AuPd14Sc [P4/mmm]
functional: HSE06
density of states N(E) averaged over approximately E_F ± 0.4 eV: 0.913 states/eV per atom